DFT results

Within r²SCAN, Nb₂LaFr₃O₈ [P3̄m1] is found to have a nearest neighbours (Nb–O) of 1.79 Å, a nearest neighbours (La–O) of 2.43 Å and a nearest neighbours (Fr–O) of 2.91 Å.
Co₆GeB₂ [Immm] was studied in r²SCAN, where its nearest neighbours (B–B) equals 1.78 Å, its nearest neighbours (Co–B) equals 2.00 Å and its nearest neighbours (Co–Ge) equals 2.29 Å.
Zn₃Co₂La [Pmma] was studied in r²SCAN, where its nearest neighbours (Co–Zn) equals 2.48 Å, its nearest neighbours (Zn–Zn) equals 2.58 Å and its nearest neighbours (La–Co) equals 2.94 Å.
Within r²SCAN, BaIn2Sn8 [C2/m] is found to have a nearest neighbours (Sn–Sn) of 2.93 Å, a nearest neighbours (In–In) of 3.02 Å and a nearest neighbours (Ba–Sn) of 3.83 Å.
CuC6N2H4SCl [Ima2] was studied in r2SCAN+rVV10, where its nearest neighbours (C–H) equals 1.08 Å, its nearest neighbours (C–N) equals 1.35 Å, its nearest neighbours (N–S) equals 1.64 Å, its nearest neighbours (Cu–N) equals 1.94 Å and its nearest neighbours (Cu–Cl) equals 2.37 Å.
HgAg₂GeF₈ [P2/m] was studied in r²SCAN, where its nearest neighbours (Ge–F) equals 1.80 Å, its nearest neighbours (Hg–F) equals 2.03 Å and its nearest neighbours (Ag–F) equals 2.43 Å.
Sn₄Cu₄Ca₃ [C2/m] was studied in r²SCAN, where its nearest neighbours (Cu–Sn) equals 2.53 Å and its nearest neighbours (Ca–Cu) equals 3.06 Å.
Within r²SCAN, PdCo₂Sc₃ [P4/mmm] is found to have a nearest neighbours (Sc–Co) of 2.70 Å and a nearest neighbours (Sc–Pd) of 2.84 Å.